Simulation summary

compound & system & method & remark & log10 of the reactive sticking probability at 300 °C, assuming no blocking by the layer \\
\hline
reaction chd* → cyclo[CH2CHCHCHCHCH]* + H* on Ru(0001) precovered with 1.9 (Cp) per nm² & 1.59 nm² cell, chd: 1,3-cyclohexadiene & harmonic transition-state theory on r2SCAN+rVV10//rev-vdW-DF2 & the same calculation in rev-vdW-DF2 missed its lab check on clean surfaces' barriers; any barrier to entering the layer is left out; may be too fast, as any rise to the separated fragments isn't counted & 0.0 \\